Q: What does rev-vdW-DF2 give for Tl2PtBr4 in I4/m?
A: The ρ_calc is 6.22 g/cm³ and the energy relative to competing phases is 134 meV/atom.

Q: What does r2SCAN+rVV10 give for strontium gallium tantalate in I4/m?
A: The ρ_calc is 7.13 g/cm³, the energy relative to competing phases is -52 meV/atom and the crystal binding energy relative to isolated atoms is 6.36 eV atom⁻¹.

Q: What does rev-vdW-DF2 give for SnGeI4 in P2/c?
A: The ρ_calc is 4.98 g/cm³ and the energy relative to competing phases is 38 meV/atom.

Q: What does r2SCAN+rVV10 give for PbCaLi2 in Fm-3m?
A: The ρ_calc is 5.14 g/cm³, the energy relative to competing phases is -43 meV/atom, the crystal binding energy relative to isolated atoms is 2.66 eV atom⁻¹ and the electronic DOS g(E_F) is 0.02 per eV per atom.